ωB97M-V//ωB97X-D3(BJ) run on gas-phase ion-pair formation e⁻ + n-C4F9 → 1-C4F8⁺ + F⁻ + e⁻, parent molecule: nonafluorobutyl radical (remark: not checked against measurements) finished: Eth (thermochemical, 0 K) = 9.32 eV
r2SCAN-D4//ωB97X-D3(BJ) run on reaction NiCl2(py)(g) + e⁻ → NiCl(py)(g) + Cl⁻(g), py: pyridine (remark: not checked against measurements) finished: Eth (thermochemical, 0 K) = -0.03 eV
RPBE run on diffusion of the Al vacancy along the coincidence interface of Al3Sc(111) with N-terminated WC-type TaN(0001), matched at 1:4 surface cells, rotated by 0°, TaN strained by -1.6% and -1.6% (remark: the same calculation in r2SCAN missed its lab check; an idealized interface) finished: defect formation energy at the boundary minus that of the same defect in bulk Al3Sc = -0.81 eV
ωB97M-V//ωB97X-D3(BJ) run on the gas-phase dissociation W(CO)4(CNMe)⁺ → W(CO)3(CNMe) + CO⁺, CNMe: methyl isocyanide (remark: not checked against measurements; far from the other functionals) finished: ΔE_diss(0 K) = 9.01 eV
DFT (PBEsol) run on niobium metal [#229], substitutional Zn on the Nb site at the 1/2⟨111⟩ edge dislocation, 1/2⟨111⟩(110) slip system, dislocation line along ⟨112⟩, one defect every 8.0 Å along the dislocation (remark: the same calculation in r2SCAN missed its lab check in other metals) finished: binding energy to the dislocation (positive = attractive) = 0.44 eV
ωB97M-V//r2SCAN+rVV10 run on trisilylamine adsorbed on amorphous Si3N4 with 4.3 NH2 and 4.3 NH per nm², 0.86 intact molecules per nm² (remark: not checked against measurements; one small patch, and a learned potential made the glass; the surface is metastable, as it has a lower form) finished: adsorption energy (negative if bound) = -0.79 eV
RPBE//rev-vdW-DF2 run on SiFI adsorbed on Si-terminated IrSi(011) (axes b < a < c) (remark: the same calculation in rev-vdW-DF2 missed its lab check) finished: E_f (vs. HF(g), SiH4(g), HI(g), H2(g)) = -2.83 eV
r2SCAN-D4//ωB97X-D3(BJ) run on homogeneous gas reaction TiI4 + SiCl2 → Ti(SiCl2I)I3 (bond insertion) (remark: the same calculation in ωB97M-V missed its lab check on transition metals' reaction enthalpies; a species has a lower, rearranged form) finished: heat of reaction ΔH at 298 K = -72.6 kJ mol⁻¹
r2SCAN + T-matrix and Boltzmann transport run on cubic boron nitride, Na_i defect, q = +1, defect density 1×10²⁰ cm⁻³, without phonon-carrier scattering (remark: this method missed its lab check on dopants that give free carriers; the defect's scattering is probably a little low) finished: κL reduction at 300 K = 62 %, extra thermal resistivity at T = 300 K = 2.0 m K/kW
r2SCAN with HSE06 band edges run on polar orthorhombic zirconium oxide, P_i defect, dopant-favourable growth limit, μ_P − μ_P(elemental) = 0 eV (remark: a lower state may be missing; not checked against measurements) finished: energy of formation for net charge +3 with the electron chemical potential at the VBM = -4.90 eV, energy of formation for net charge +2 with the electron chemical potential at the VBM = -0.86 eV, energy of formation for net charge +1 with the electron chemical potential at the VBM = 2.11 eV, energy of formation for net charge 0 with the electron chemical potential at the VBM = 6.41 eV, energy of formation for net charge -1 with the electron chemical potential at the VBM = 9.70 eV, energy of formation for net charge -2 with the electron chemical potential at the VBM = 13.94 eV
BEEF-vdW on rescaled rev-vdW-DF2 geometries run on Ni_Co defect 4.1 Å beneath the Al/Co-terminated (110) surface of CoAl (remark: the same calculation in rev-vdW-DF2 missed its lab check on pure metals) finished: substitution energy (Ni taken from ferromagnetic solid Ni, Co returned to ferromagnetic solid Co) = -0.03 eV
HSE06 on r2SCAN geometries run on non-crystalline Ga2O3, O vacancy holding one H (charge 0; as H on metal; the missing O was bonded to 3 Ga; nearest metals Ga at 1.4 Å, Ga at 1.8 Å, Ga at 2.6 Å, Ga at 3.4 Å and Ga at 3.5 Å) (remark: not checked against measurements; a learned potential made the glass; this form is never the stable one in HSE06) finished: square root of the second central moment of the full EPR spectrum due to In, Ga and H hyperfine interactions = 88.7 mT, standard deviation of the full EPR spectrum due to In, Ga and H hyperfine splittings excluding the largest-contributing nucleus = 14.2 mT, participation ratio P of the spin distribution (~180-atom cell, whole cell = 1) = 0.031
LAK run on CoTaB2 [#62], r2SCAN-optimized geometry with lattice parameters b < a < c finished: areal ballistic conductance for transport normal to the (111) plane = 0.248 ×10¹⁵ S/m²
hybrid DFT (HSE06) run on 2H-aluminum nitride, P_Al defect, charge -3, spin 1/2, about C1 symmetry, nucleus: Al with 4 N at 1.86 to 1.96 Å and 1 P at 2.43 Å, 2.43 Å from the atom with the most spin (remark: this charge is never the stable one) finished: quadrupole coupling constant CQ(²⁷Al) = -5.62 MHz, asymmetry parameter η = 0.35, integrated spin magnetization in the atom's Voronoi volume = 0.080 electrons, site-projected net spin of s character (PAW sphere) = 0.004 electrons, p-orbital spin population in the atom's PAW sphere = 0.018 electrons, atomic d spin population ρd (PAW sphere) = 0.014 electrons
PBE0-D3(BJ)//ωB97X-D3(BJ) run on the gas-phase dissociative electron attachment e⁻ + SnF2(OH)2 → SnF(OH)2⁻ + F (remark: not checked against measurements) finished: Eth (thermochemical, 0 K) = 1.34 eV
CCSD(T)//ωB97X-D3(BJ) run on gaseous GeI4, name: germanium tetraiodide finished: ionization energy without geometry relaxation = 9.44 eV
DFT (r2SCAN) run on amorphous In-Ga-Zn-O (In:Ga:Zn = 2:1:3), Ga atom (neighbours O at 1.80, 1.85 and 1.89 Å; nearest metal Zn at 2.73 Å; 2.25 Å from the defect) with the most spin in its sphere at an O vacancy holding one H (charge 0; as H on metal; the missing O was bonded to 2 In, 1 Ga and 1 Zn; nearest metals Zn at 2.1 Å, In at 2.2 Å, In at 2.2 Å, Ga at 2.2 Å and Zn at 3.4 Å) (remark: a learned potential made the glass; this form is never the stable one in HSE06) finished: spin-up minus spin-down s-electron count in the atomic PAW sphere = 0.052 electrons, p-orbital spin population in the atom's PAW sphere = 0.088 electrons, nd↑ − nd↓ in the atom's PAW sphere = 0.010 electrons
TASK run on interstitial O near the a-Al2O3/a-InGaZn4O7 interface, in amorphous Al2O3, 1.4 Å from interface 2, coordinated by 2 Al and 1 In in charge state +1 and by 2 Al and 1 In in charge state -2 (remark: one site in one model; a metastable level in HSE06; the glass itself may hold the carrier; the defect moves or rebonds away from this site; its depth differs with its charge; the same calculation in HSE06 missed its lab check) finished: ε(0/-1) − E_VBM, a-InGaZn4O7 = 0.70 eV, ε(-1/-2) − E_VBM, a-InGaZn4O7 = 0.25 eV
r2SCAN+rVV10 run on ZrO2, tetragonal, S.G. P42/nmc, 3.12% of cation sites occupied by Sn, relaxed lattice parameters and positions (zero stress), one Zr31SnO64 SQS, no configurational averaging finished: average transverse effective charge Z*T of Sn = 4.44 e, average transverse effective charge Z*T of Zr = 5.44 e, average transverse effective charge Z*T of O = -2.70 e
rev-vdW-DF2 run on Hf(MeCp)2Me(OMe) adsorbed on bare W(110), 0.67 intact molecules per nm² (remark: partly dissociated, with a bond stretched by over 18%; at best metastable, as a reacted form is lower in r2SCAN+rVV10) finished: shortest adsorbate–surface Hf–W distance = 3.10 angstrom
hybrid DFT (HSE06) run on tetragonal strontium titanium oxide, Al_Ti defect, charge +1, spin 1, about C1 symmetry, nucleus: Ti with 6 O at 1.84 to 2.14 Å, 2.14 Å from the atom with the most spin, mean of 2 alike (remark: some of the distortion may be the host's own) finished: isotropic HFCC of titanium-47 = 1.28 MHz, dipolar hyperfine constant T for ⁴⁷Ti (A∥ = a_iso + 2T) = -0.08 MHz, ⁴⁷Ti quadrupolar coupling constant = 14.9 MHz, asymmetry parameter η = 0.87, integrated spin magnetization in the atom's Voronoi volume = -0.020 electrons, site-projected net spin of s character (PAW sphere) = -0.001 electrons
optB88-vdW//rev-vdW-DF2 run on SiCl2F adsorbed on the Si-terminated CoSi2(111) surface (remark: the same calculation in rev-vdW-DF2 missed its lab check) finished: E_f (vs. HF(g), SiH4(g), HCl(g), H2(g)) = -3.97 eV
RPBE run on WAl5 [#182], complex of one W atom on an Al site and one Al vacancy (remark: not checked against measurements) finished: pairing energy (> 0 is attractive) for Al vacancy and W on Al's site = 0.23 eV
HSE06 on r2SCAN geometries run on InGaZnO4 in a low-density amorphous state at 5.24 g/cm³, H atom (neighbours Ga at 1.65 Å (which has 4 O), Zn at 1.75 Å (3 O); nearest O at 2.80 and 2.82 Å) at an O vacancy holding one H (charge 0; as H on metal; the missing O was bonded to 1 In, 1 Ga and 1 Zn; nearest metals Ga at 1.7 Å, Zn at 1.9 Å, Zn at 2.9 Å, In at 3.1 Å and In at 3.6 Å) (remark: not checked against measurements; a learned potential made the glass; it may ionize in a larger cell) finished: isotropic hyperfine constant A_iso of ¹H = 6.9 MHz, ¹H A-tensor principal value (smallest by absolute value) = 6.0 MHz, ¹H A-tensor principal value (middle by absolute value) = 6.5 MHz, principal value of A(¹H) with the largest magnitude = 8.3 MHz
hybrid DFT (HSE06) run on isolated Al adatom on an unsupported GaS monolayer (remark: such values missed their lab check) finished: (+/0) CTL above the VBM = 2.48 eV, (+/0) CTL below the CBM = 0.76 eV, (+1/0) charge transition level relative to the vacuum level = -4.30 eV, (0/−) CTL above the VBM = 2.54 eV, (0/−) CTL below the CBM = 0.70 eV, (0/-1) charge transition level relative to the vacuum level = -4.24 eV
r2SCAN+rVV10 run on wurtzite GaN with La on 8.33% of the cation sites, (0001) film at +3% biaxial strain, one quasi-random Ga44La4N48 cell finished: average Bader charge per Ga atom = 1.63 e, average Bader charge per La atom = 1.88 e, average Bader charge per N atom = -1.65 e
PBEsol on r2SCAN geometries run on tantalum metal [#229], niobium on a tantalum site at a coherent twin boundary (CTB) on (112), translated along the interface relative to the ideal geometry (remark: not checked against measurements) finished: E_seg at the site nearest the fault plane, negative for binding = 0.046 eV, segregation energy at the lowest-energy site near the fault (negative = bound) = -0.033 eV
PBE0-D3(BJ) run on gaseous [BMe2(OH)]2 finished: shortest centre–ligand B–C bond length = 1.565 angstrom, d_max(B-C), center to ligand = 1.580 angstrom, shortest centre–ligand B–O bond length = 1.357 angstrom, d_max(B-O), center to ligand = 1.373 angstrom, intrinsic atomic orbital partial charge on the central boron = 0.50 e, QTAIM atomic charge q(B) at the central atom = 2.13 e
r2SCAN+rVV10//rev-vdW-DF2 run on CCHCCHC adsorbate on Ru(10-11) (remark: the same calculation in rev-vdW-DF2 missed its lab check) finished: formation energy relative to CH4(g) and H2(g) = 5.09 eV
harmonic transition-state theory on optB88-vdW//rev-vdW-DF2 run on surface reaction Rh(CH2CHCH2)_ads → Rh(CH2CHCH)_ads + H_ads on RhAl(110), Al/Rh termination (remark: the same calculation in rev-vdW-DF2 missed its lab check on barriers) finished: log10 k_fwd (s⁻¹) at 200 °C = 4.7, log10 k_fwd (s⁻¹) at 300 °C = 6.1, log10 k_fwd (s⁻¹) at 400 °C = 7.0, log10 kb (s⁻¹ per site, unit coverages) at 300 °C = 7.7
r2SCAN-D4//ωB97X-D3(BJ) run on dissociative ionization of gaseous RhBr2 into RhBr + Br⁺ + 2 e⁻ by electron impact (remark: not checked against measurements) finished: Eth (thermochemical, 0 K) = 14.76 eV
r2SCAN+rVV10 run on hydrogenated amorphous silicon carbonitride (SiCN:H) with 39% H (modelled as Si36N22C28H54), reaction Si-CH3 + NH3 → Si-NH2 + CH4 of one molecule with one Si-CH3 bond, at one 1.87 Å bond picked for a low transition state, with the attacked Si bonded to 2 N and 2 C, and the leaving C to 3 H and 1 Si at angles of 109°, 110° and 114° to the bond (remark: this method missed its lab check on reaction energies; the glass is a bond-switching model) finished: reaction Gibbs energy including by-product desorption to the gas phase at 25 °C and 1 bar of each gas = -0.88 eV, reaction Gibbs energy including by-product desorption to the gas phase at 400 °C and 1 bar of each gas = -0.84 eV, reaction Gibbs energy including by-product desorption to the gas phase at 900 °C and 1 bar of each gas = -0.79 eV